formula; case; theory; remark; E^f (q = -1) [eV]
F interstitial in low-density amorphous InGaZnO4 (5.53 g/cm³); site of a twofold-coordinated fluoride anion at charge -1, F–Zn and F–In distances of 1.98 and 2.09 Å respectively, Fermi energy at the conduction band edge, with respect to ½F2; HSE06 (relaxed in HSE06); "a learned potential made the glass; not checked against measurements; one site in one model"; -3.71